IrCo6Ni (P-6m2), neutral Co vacancy (site 1 of 2), 24-atom cell
functional: PBEsol
average DOS within approximately ±0.4 eV of the Fermi level: 1.174 states/eV per atom
electron spin polarization in an energy window around E$_F$: -28.57 %
total spin moment per cell: 30.18 μB
maximum atom-resolved spin moment: 1.732 μB

Al$_2$Mo$_3$Ti$_3$ (R32, #155), (10$\bar{1}$0)-oriented surface, 4.1 Å film
functional: r2SCAN
average DOS within approximately ±0.2 eV of the Fermi level: 0.890 states/eV per atom